[r2SCAN] tantalum substituted for tungsten at the (114)[1-10] symmetrical tilt grain boundary in C11b-structured WSi2, 1 solute atom per 0.82 nm² (remark: not checked against measurements): Rice-Wang change in the work of separation per solute atom (negative if embrittling) (solute at its most stable site on either fracture surface) = -0.07 eV, change in the work of separation per area (solute at its most stable site on either fracture surface) = -0.01 J/m², free-surface segregation energy from a substitutional site in bulk WSi2 (negative if bound) (solute at its most stable site on either fracture surface) = -0.45 eV
[r2SCAN] amorphous Ga-Zn oxide (Ga:Zn = 2:1), O atom (bonded to 2 Ga and 1 Zn; 3.03 Å from the defect) at an O vacancy with one H 2.3 Å away (charge -1; as H on metal; the missing O was bonded to 2 Ga and 1 Zn; the metals nearest to the vacant site are Zn at 1.2 Å, Ga at 1.7 Å, Ga at 2.5 Å, Ga at 3.0 Å and Ga at 3.1 Å) (remark: not checked against measurements; a learned potential made the glass; metals trap two of the electrons; without the cell's charged background, about 0.2 eV higher per unit of positive charge; with the core hole its sign may differ): initial-state O 1s binding-energy shift (relative to its element's mean in the defect-free film) = 0.08 eV, initial-state O 1s binding-energy shift (relative to the same atom without the defect) = -0.02 eV
[r2SCAN] antipolar Pbca-ZrO2 with 6.25% of the host cations replaced by yttrium and 3.12% by molybdenum, fully relaxed, single Zr29Y2MoO64 SQS (remark: not checked against measurements): energy relative to the polar Pca21 phase = -8.6 meV per formula unit
[PBEsol on HSE06 geometries] wurtzite AlN (P63mc), Li on Al's site next to Mg on Al's site, charge -1, spin 1, about Cs symmetry, nucleus: Al with 4 N at 1.84 to 1.90 Å, 3.87 Å from the atom with the most spin, mean of 2 alike: quadrupole coupling eQVzz/h of ²⁷Al = 4.77 MHz, net spin on the atom (in its Voronoi cell) = 0.000 electrons
[r2SCAN ΔSCF on r2SCAN+rVV10 geometries] bare Ir(111), N atom (bonded to C and W, and to Ir of the surface) of intact adsorbed W(NtBu)2(NMe2)2, coverage 0.63 per nm² (remark: not checked against measurements): core-level N 1s binding-energy shift (relative to N bonded to C and W in gaseous W(NtBu)2(NMe2)2, after adding the adsorbate-free surface's work function) = 0.94 eV, initial-state part of the N 1s shift (relative to N bonded to C and W in gaseous W(NtBu)2(NMe2)2, after adding the adsorbate-free surface's work function) = 3.17 eV, final-state (screening) part of the N 1s shift (relative to N bonded to C and W in gaseous W(NtBu)2(NMe2)2, after adding the adsorbate-free surface's work function) = -2.23 eV
[LAK on r2SCAN geometries] amorphous gallium zinc oxide with an atomic Ga:Zn ratio of 5:1, Ga atom (bonded to 5 O; to 4 O without the defect; 2.39 Å from the defect) at interstitial H (charge +1; as a hydroxyl; nearest metals Ga at 2.4 Å, Ga at 2.4 Å, Ga at 2.6 Å, Zn at 2.7 Å and Zn at 3.1 Å) (remark: such values missed their lab check; a learned potential made the glass): quadrupole coupling C_Q of ⁷¹Ga = 22.2 MHz
[PBEsol] sphalerite-structure GaN:(Be,Ge) with 12.5 at.% Be and 12.5 at.% Ge relative to all cations, fully relaxed, single Ga36Be6Ge6N48 SQS (remark: not checked against measurements): energy relative to the wurtzite phase = -15.7 meV per formula unit
[CCSD(T)//ωB97X-D3(BJ)] gaseous MnI(CO)3, name: tricarbonyliodomanganese (remark: not checked against measurements; a ground state's spin is unsure; spin-contaminated; probably a little low, as the bonds to iodine come out too short): vertical electron affinity = 1.89 eV
[r2SCAN] amorphous In-Zn oxide (In:Zn = 5:1), In atom (with a share of the trapped electrons; neighbours O at 2.10, 2.13, 2.17 and 2.22 Å; nearest metal Zn at 2.98 Å; 1.97 Å from the defect) at an O vacancy (charge 0; the missing O was bonded to 3 In and 1 Zn; nearest metals In at 2.0 Å, In at 2.2 Å, In at 2.5 Å, Zn at 3.3 Å and In at 3.5 Å) (remark: a learned potential made the glass; it may ionize in a larger cell): gain of s electrons in the atom's sphere (relative to the same atom without the defect) = 0.09
[optB86b-vdW on r2SCAN geometries] Ni2Si (Pnma, No. 62), substitutional ruthenium impurity at the nickel site, lowest-energy inequivalent site (remark: not checked against measurements): solution energy (against bulk Ru and bulk Ni) = 0.13 eV
[r2SCAN ΔSCF] amorphous mixed oxide of indium, gallium and zinc in the atomic proportions 3:1:1, In atom (neighbours O at 2.11, 2.15, 2.18, 2.21 and 2.36 Å; H at 1.84 Å; nearest metal Ga at 3.14 Å; 1.84 Å from the defect) at an O vacancy with one H 3.6 Å away (charge -1; as H on metal; the missing O was bonded to 3 In; the metals nearest to the vacant site are Ga at 1.7 Å, In at 1.7 Å, In at 2.3 Å, In at 3.1 Å and In at 3.1 Å) (remark: not checked against measurements; a learned potential made the glass; it may ionize in a larger cell; metals trap two of the electrons, and in HSE06 such forms are almost never as stable as charge +1; without the cell's charged background, about 0.2 eV higher per unit of positive charge): core-level In 3d binding-energy shift (relative to its element's mean in the defect-free film) = -0.07 eV
[HSE06] theta-Al2O3 (C2/m, No. 12), substitutional nitrogen impurity at the oxygen site, at the O site with 3 Al neighbors (average distance 1.79 Å), spin moment 1 μB in the 0 charge state and 0 μB in the -1 charge state, with the -1 charge state in a metastable structure (remark: such values missed their lab check): emission width at 0 K (electron capture at charge 0) = 0.75 eV, emission width at 0 K (hole capture at charge -1) = 0.74 eV
[HSE06] cubic Y2O3 (Ia-3, No. 206), substitutional zirconium impurity at the yttrium site neighboring a substitutional zirconium impurity at the yttrium site, charge -1, spin 1/2, on the Y site with 6 O at a mean 2.28 Å and the Y site with 6 O at a mean 2.28 Å, about C1 symmetry, nucleus: O with 1 Zr at 2.16 Å and 3 Y at 2.25 to 2.32 Å, 2.16 Å from the atom with the most spin: net p spin on the atom (in its PAW sphere) = 0.010 electrons
[HSE06] interstitial C atom close to the interface between SiO2 and 4H-SiC(11-20), 1.3 Å into the amorphous SiO2 from interface 2, bonded to 1 C + 1 H + 1 O + 1 Si at charge +2, bonded to 1 O + 2 Si at charge -2 (remark: one site in one model; one charge is only metastable; includes a wider rearrangement of the stack; this method missed its lab check): transition level above valence band of 4H-SiC (-1/-2) = 3.82 eV, transition level below conduction band of 4H-SiC (-1/-2) = -0.69 eV, transition level above valence band of amorphous SiO2 (-1/-2) = 5.96 eV, transition level below conduction band of amorphous SiO2 (-1/-2) = 1.52 eV
[r2SCAN] amorphous mixed oxide of indium, gallium and zinc in the atomic proportions 1:2:1, In atom (bonded to 6 O at 2.12 to 2.61 Å), non-defective cell, melt-quench realization 7 (remark: such values missed their lab check, which had only other elements; a learned potential made the glass): quadrupole coupling C_Q of ¹¹⁵In = 313 MHz, field-gradient asymmetry η = 0.31
[r2SCAN-D4//ωB97X-D3(BJ)] silyl-transfer reaction VCl4 + SiHCl3 → V(SiCl3)Cl3 + HCl in the gas phase (remark: not checked against measurements): reaction enthalpy at 298 K = 121.0 kJ/mol
[HSE06 on r2SCAN geometries] amorphous mixed oxide of indium, gallium and zinc in the atomic proportions 1:1:2, Zn atom (bonded to 4 O; 3.39 Å from the defect) at an O vacancy holding two H (charge +2; as one H on metal and a hydroxyl; the missing O was bonded to 1 In, 1 Ga and 2 Zn; nearest metals Zn at 2.0 Å, Zn at 2.0 Å, In at 2.2 Å, Ga at 2.4 Å and Zn at 3.4 Å) (remark: such values missed their lab check; a learned potential made the glass): quadrupole coupling C_Q of ⁶⁷Zn = -26.1 MHz
[r2SCAN] heavily doped AlSb (F-43m) with 3.12% substitution of Sb by Si ([Si] = 5.4×10²⁰ cm⁻³), ordered neutral dopants, r2SCAN+rVV10 lattice parameters of the pristine host, spin-orbit coupling neglected (remark: the same calculation in HSE06 missed its lab check): optical effective mass (undoped host with as many holes in rigid bands) = 0.417 m_e, unscreened plasma energy (undoped host with as many holes in rigid bands) = 1.33 eV
[r2SCAN+rVV10] α-cristobalite SiO2(101) at a hydroxyl coverage of 4.9 nm⁻² (one OH per silanol Si), reaction O-InMe2* + tBuOH → O-InMe(OtBu)* + CH4 (co-reactant's ligand exchange; following O-H* + InMe3 → O-InMe2* + CH4; the grafted In is bonded to one O and one OH of the surface), computational cell spanning 1.63 nm^2 (remark: not checked against measurements): adsorption energy before reaction (negative if bound) = -1.08 eV, reaction energy (from the separated reactants to the separated products) = -1.14 eV, reaction energy (from the separated reactants to the adsorbed products, before desorption) = -1.31 eV, desorption energy of the gaseous product = 0.17 eV
[r2SCAN+rVV10] B-doped silica glass with B/Si = 4/15 (simulated as Si30B8O72), one H2O molecule, at one cell's bottleneck, in a ring of 6 Si, 2 B and 8 O atoms, centred 2.18 Å from the nearest atom of the undisturbed glass, closest contact H to O 1.62 Å (remark: the glass is a bond-switching model): length of the hop over the barrier = 2.9 Å, largest net move of an atom of the glass in the hop over the barrier = 0.5 Å, barrier of that single hop from its shallower side (at coarser settings) = 0.13 eV, barrier of that single hop from its deeper side (at coarser settings) = 0.85 eV
[ωB97M-V/SMD//B3LYP-D4 with 12 explicit outer waters] dissociation of [Zr(HPO4)(H2PO4)(OH)(H2O)5] into [Zr(HPO4)2(OH)(H2O)2]⁻, H⁺ and 3 H2O in water, ligand, in any protonation state: phosphate (remark: this method missed its lab check; the method's mean absolute error on like measurements is 1.6 log units): pKa at 25 °C = 3.8, standard Gibbs energy of reaction at 25 °C = 21.8 kJ/mol
[HSE06] H interstitial in amorphous In-Ga-Zn-O (In:Ga:Zn = 1:1:4), number of atoms: 156, sample index: 2, Fermi level: CBM, reference: ½H2 (remark: a learned potential made the glass; the activation energy is too high, to judge by measurements): lowest formation energy plus long-range migration barrier (charge +1) = 0.01 eV
[binary-encounter-Bethe (BEB) theory on G0W0 levels//ωB97X-D3(BJ)] gaseous As(O)H, name: hydridooxoarsenic (remark: not checked against measurements): total electron-impact ionization cross section at 100 eV = 5.54 Å², total electron-impact ionization cross section at 200 eV = 4.41 Å², total electron-impact ionization cross section at 500 eV = 2.60 Å², total electron-impact ionization cross section at 1000 eV = 1.57 Å²
[LAK on r2SCAN geometries] amorphous Ga2O3, O atom (bonded to 3 Ga; 3.69 Å from the defect) (the lower in coupling of 2 such) at interstitial H (charge -1; as H on metal; nearest metals Ga at 1.5 Å, Ga at 2.6 Å, Ga at 3.4 Å, Ga at 3.4 Å and Ga at 3.5 Å) (remark: such values missed their lab check; a learned potential made the glass; usually not the lowest form at this charge): quadrupole coupling C_Q of ¹⁷O = 4.51 MHz
[ωB97X-D3(BJ)] gaseous B(CH3)2(OCH2CH3): dipole moment = 1.40 D
[B2GP-PLYP-D3(BJ)//ωB97X-D3(BJ)] gas-phase dissociative ionization e⁻ + Ti(NHtBu)(OMe)3 → Ti(NHtBu)(OMe)2⁺ + OCH3 + 2 e⁻ (remark: not checked against measurements): thermochemical threshold energy at 0 K = 10.23 eV
[DD-RSH-CAM] ordered In0.25Al0.75As (P-43m, No. 215), substitutional yttrium impurity at the aluminum site, ordered alloy: only stable charge = 0.00 e
[HSE06] Ge, substitutional cobalt atom, at the measured lattice, charge 0, spin 1/2, about C3v symmetry, nucleus: Ge with 4 Ge at 2.45 Å, 6.18 Å from the atom with the most spin, mean of 3 alike (remark: may be spin-contaminated; the isotropic part lacks core polarization): isotropic ⁷³Ge hyperfine coupling a = -6.83 MHz, axial ⁷³Ge hyperfine coupling b (A∥ = a + 2b) = 0.77 MHz
[PBEsol ΔSCF on HSE06 geometries] amorphous ZrO2 film on amorphous Al2O3, O atom (bonded to 1 H at 0.97 Å and 3 Zr at 2.17 to 2.66 Å; bonded to the added H; 2.0 Å into the amorphous ZrO2 from the interface) at interstitial H (charge +1; 2.4 Å into the amorphous ZrO2 from the interface) in a stack (remark: atoms' shifts narrowly missed their lab check; one small model of the interface): core-level O 1s binding-energy shift (relative to the mean line inside the amorphous ZrO2 without the defect) = 1.29 eV, initial-state part of the O 1s shift (relative to the mean line inside the amorphous ZrO2 without the defect) = 0.63 eV, final-state (screening) part of the O 1s shift (relative to the mean line inside the amorphous ZrO2 without the defect) = 0.66 eV
[RPBE on r2SCAN geometries] an extra Zn atom in amorphous TiB2, relaxed from the largest voids, mean over sites (remark: the same calculation in r2SCAN missed its lab check; a learned potential made the glass; the glass settled further at some sites; single hops understate the barrier to diffusion): barrier of the easiest single hop = 1.80 eV
[r2SCAN + T-matrix] InP, substitutional bismuth impurity at the indium site, charge-neutral (remark: not checked against measurements): lowest resonant phonon-scattering frequency (sharp or broad, from the scattering phase shifts) = 1.5 THz
[r2SCAN on r2SCAN+rVV10 geometries] isolated slab with 8 metal-atom layers built from bulk P21/c Hf0.5Zr0.5O2 in the (110) orientation, interleaved Hf and Zr planes, top and bottom surfaces each with 3 NH3 adsorbed per 38 Å² cell (remark: not checked against measurements; some molecules are loosely bound and turn easily; sensitive to the arrangement of H): magnitude of the difference between its faces' vacuum levels = 0.05 eV